1. Sr5Ti4O13 in the Ruddlesden-Popper structure with 1 substitutional Pb on the Sr sublattice per 2-formula-unit cell, stress-free, space group P1: DD-PBE0 on r2SCAN+rVV10 geometries (remark: not checked against measurements) calculated band gap 2.66 eV
2. polar orthorhombic (Pca21) Hf0.5Zr0.5O2 with Sn on 6.25% of the cation sites, (001) film at -2% biaxial strain, one quasi-random Hf15Zr15Sn2O64 cell, uniform polarization reversal through the tetragonal structure: HSE06 on r2SCAN+rVV10 geometries calculated band gap (at the transition state) 5.71 eV
3. polar o-HfO2 with 6.25% of the cations replaced by Ho and 1.56% of the O sites left vacant as compensation, stress-free, one quasi-random Hf30Ho2O63 cell: HSE06 on r2SCAN+rVV10 geometries (remark: not checked against measurements; 4f levels left out) calculated band gap (counting any defect levels) 4.92 eV
4. wurtzite-type ZnO with lithium substituted on 4.17% and yttrium on 4.17% of the cation sites, stress-free, one quasi-random Zn44Li2Y2O48 cell: HSE06 on r2SCAN+rVV10 geometries (remark: this method missed its lab check) calculated band gap (counting any defect levels) 2.68 eV
5. polar orthorhombic (Pca21) Hf0.5Zr0.5O2, (101) film at +1% biaxial strain, one quasi-random Hf16Zr16O64 cell, lowest unconstrained path found for polarization reversal in 32 formula units: HSE06 on r2SCAN+rVV10 geometries calculated band gap (at the transition state) 5.95 eV
6. polar orthorhombic (Pca21) HfO2 with Gd on 12.5% of the cation sites and F on 6.25% of the anion sites, stress-free, one quasi-random Hf28Gd4O60F4 cell: HSE06 on r2SCAN+rVV10 geometries (remark: not checked against measurements; 4f levels left out) calculated band gap (counting any defect levels) 6.05 eV
7. rutile-phase TiO2 containing 1 La and 1 P in place of Ti atoms per 16 formula units, lowest arrangement found, stress-free, space group P1: r2SCAN+rVV10 (remark: not checked against measurements; the rutile cell is partly reconstructed; the rutile cell can't hold a distortion that may lower it) calculated band gap 2.54 eV
8. perovskite-type SrTiO3 in which barium replaces 4 of the strontium atoms in 8 formula units, one quasi-random cell, (110) film at -2% biaxial strain, space group Ama2: DD-PBE0 on r2SCAN+rVV10 geometries (remark: not checked against measurements; for one orientation of the dopants) calculated band gap 3.39 eV